Calculated properties

DFT-r2SCAN run on amorphous phase of In-Ga-Zn-O with 1:4:1 cation stoichiometry, O atom (bonded to 1 In and 2 Ga; 3.07 Å from the defect) at interstitial H (charge -1; as H on metal; nearest metals In at 1.8 Å, In at 3.0 Å, Ga at 3.1 Å, Ga at 3.2 Å and Ga at 3.2 Å) (remark: not checked against measurements; a learned potential made the glass; usually not the lowest form at this charge; includes a lasting rearrangement of the glass; without the cell's charged background, about 0.2 eV higher per unit of positive charge; with the core hole its sign may differ) finished: initial-state chemical shift of the O 1s binding energy from its mean in the defect-free film = 0.09 eV, O 1s binding energy shift without final-state effects, relative to the same atom in the absence of the defect = -0.06 eV
DFT-r2SCAN run on amorphous oxide of In and Ga in the atomic ratio 1:1, O atom (bonded to 2 In and 1 Ga; 3.01 Å from the defect) at an O vacancy holding one H (charge +1; as H on metal; the missing O was bonded to 3 Ga; nearest metals Ga at 1.7 Å, Ga at 2.0 Å, Ga at 2.3 Å, Ga at 3.3 Å and In at 3.5 Å) (remark: such values missed their lab check; a learned potential made the glass) finished: ¹⁷O quadrupole coupling constant (C_Q) = 4.40 MHz, quadrupole asymmetry parameter η = 0.42
HSE06-D3(BJ)//r²SCAN+rVV10 run on amorphous Si₃N₄ with NH₂ and NH surface densities of 4.3 and 4.3 nm⁻², etch step (*N)3Si(NH2) + HF(g) → (*N)3SiF + NH3(g) (HF replacing NH2, with a neighbouring group of the surface as the proton's relay), Si site with initial Si-N bond lengths of 1.72, 1.75, 1.77 and 1.77 Å, cleavage of the 1.72 Å bond, 1.16 nm² surface cell (remark: not checked against measurements; its edge-sharing tetrahedra may be unusually reactive; one patch of a glass that a learned potential made; one site of one small amorphous model; the surface is metastable, as it has a lower form) finished: reaction energy ΔE_r (free reactants → free products) = -0.95 eV, E(adsorbed products) − E(separated reactants) = -1.19 eV, desorption energy of the gas-phase product = 0.24 eV
r²SCAN+rVV10 on rev-vdW-DF2 geometries run on bare tetragonal SrTiO3(001), TiO2-ended, ordered monolayer of the carboxylic acid C9H18O2 (R-COOH → RCOO* + H*, R = octyl, H* on a surface anion), 4.95 molecules per nm², 3 per cell (remark: this kind of calculation missed its lab check; such changes were mostly too negative) finished: Φ_coated − Φ_uncoated (step in E_vac at zero band bending) = -0.67 eV
r²SCAN with HSE06 band edges run on Al₇ScN₈ (space group Cm), Re atom occupying an Al lattice site (Re_Al), atomically ordered alloy, substitution at the 2a Wyckoff site, 4 neighbouring N atoms, average site–N distance 1.91 Å (remark: spin-orbit coupling matters here, and is left out; less sure for a partly filled d or f shell; the host's gap may be too narrow) finished: (1-/2-) CTL above the VBM = 4.71 eV, (1-/2-) CTL below the CBM = 0.64 eV
ωB97M-V//ωB97X-D3(BJ) run on gas-phase oxidative addition of SiH₄ to Pt(CH₂CHCH₂)₂ to form PtH(CH₂CHCH₂)₂(SiH₃) finished: Eckart κ(T) for the highest transition state at T = 100 °C = 1, Eckart κ(T) for the highest transition state at T = 200 °C = 1, Eckart κ(T) for the highest transition state at T = 300 °C = 1, Eckart κ(T) for the highest transition state at T = 400 °C = 1
DFT-HSE06 run on rock-salt PbSe (space group Fm-3m), Nb on Pb's site (remark: a further charge may be stable; this method missed its lab check) finished: maximum stable charge state, q_max = 3 e, q_min (lowest stable charge state) = 0.00 e
harmonic transition-state theory on RPBE//rev-vdW-DF2 run on decomposition of adsorbed BHOC(CF₃)(CHC(CF₃)(O)) to adsorbed hfac and BH on Ir(100), hfac: hexafluoroacetylacetonate finished: lg(k_fwd/s⁻¹) at 200 °C = 6.3, lg(k_fwd/s⁻¹) at 300 °C = 7.4, lg(k_fwd/s⁻¹) at 400 °C = 8.2, log10 of the reverse rate constant in s⁻¹ at 300 °C, per site at unit coverages = 2.0